First-principles data

ordered In0.125Al0.875N (Cm, monoclinic), P interstitial defect (P_i), an ordered alloy by DD-RSH-CAM (remark: a lower state may be missing; the guest may have taken a host atom's site; this method missed its lab check) => highest stable charge 5 e
cristobalite-like germanium diselenide (I-42d, tetragonal), P interstitial defect (P_i) by DD-RSH-CAM (remark: a lower state may be missing; a further charge may be stable; this method missed its lab check) => highest stable charge 1 e
rutile (titanium dioxide), Ru at the Ti position (Ru_Ti) by r2SCAN with HSE06 band edges => highest stable charge 4 e, lowest stable charge -2 e
4H-silicon carbide (P63mc, hexagonal), Mg at the Si position (Mg_Si), on the 2a site with 4 C neighbours at a mean 1.88 Å by HSE => highest stable charge 1 e